First-principles data

rev-vdW-DF2//r²SCAN+rVV10 gives the etch step (*Ge)GeH2F → *GeF + GeH2(g) (GeH2 leaving) on H-Ge(111) surface with each top Ge atom singly terminated (simulation cell of 1.25 nm²) (remark: r2SCAN+rVV10 missed its lab check on barriers; the products lie above the transition state; the saddle covers only part of the step) an activation barrier of 1.44 eV and an overall barrier (largest rise from any state to a later one, desorption included) of 2.17 eV.